Simulation summary

- zinc blende CGe: RPBE largest normal-mode wavenumber at the simulation cell's Brillouin-zone center 726.4 cm⁻¹, mixing enthalpy (reference states: C and Ge, both in space group Fd-3m) 460.3 meV per atom
- Ba2ZrTiO6 in Fm-3m: DFT-PBE largest normal-mode wavenumber at the simulation cell's Brillouin-zone center 747.2 cm⁻¹